Computed values

I4/mmm MoSi2(101) on P63mc InN(10-10) by r2SCAN+rVV10 (remark: this method failed a lab check: work of separation) → work per unit area to separate the interface into two free surfaces 2.34 J m⁻²
P63/m Nb3Se4(10-10) on Pn-3m SiC2N4(100) by r2SCAN+rVV10 with HSE06 band edges (remark: this method failed a lab check: a barrier's change between two metals on one substrate) → Schottky barrier height for electrons 2.79 eV, Schottky barrier height for holes 2.77 eV
R-3m SrCN2(01-12) on Pnma Ca3AsN(100) by r2SCAN+rVV10 → work per unit area to separate the interface into two free surfaces 0.911 J m⁻², shortest film–substrate distance 2.40 Å, interface dipole (ID) 0.602 eV
Fm-3m AcH2(110) on C2/m BaBiO3(10-1) by r2SCAN+rVV10 (remark: this method failed a lab check: work of separation) → work per unit area to separate the interface into two free surfaces 3.35 J m⁻²
Hf5ZnSn3 in P6_3/mcm, No. 193 by r2SCAN meta-GGA → calculated bandgap 0.00 eV
Fm-3m PaAs(100) on F-43m BN(100) by r2SCAN+rVV10 (remark: this method failed a lab check: work of separation) → work per unit area to separate the interface into two free surfaces 2.87 J m⁻²
rhombohedral CdCN2(01-12) on tetragonal Ba4As2O(001), coincidence cell 2 by r2SCAN+rVV10 → work per unit area to separate the interface into two free surfaces 0.874 J m⁻², shortest film–substrate distance 2.47 Å, interface dipole (ID) 1.42 eV
HfNI on ZrNCl by HSE06 with r2SCAN's spin-orbit shift → calculated energy gap of ZrNCl 2.88 eV, calculated energy gap of HfNI 1.37 eV
MgTa2Ni9 in P4/mmm, No. 123 by r2SCAN meta-GGA → heat of formation -0.27 eV/atom
hexagonal PtSb(10-10) on tetragonal ZnSnP2(101) by r2SCAN+rVV10 (remark: this method failed a lab check: work of separation) → work per unit area to separate the interface into two free surfaces 1.07 J m⁻²
ZrSSe/PtTeSe heterobilayer by r2SCAN+rVV10 with HSE06 band edges (remark: this method failed a lab check: barrier for holes) → valence-band edge of PtTeSe above that of ZrSSe 0.619 eV
rhombohedral LaAlO3(0001) on orthorhombic Si2N2O(100), coincidence cell 3 by r2SCAN+rVV10 → shortest film–substrate distance 1.62 Å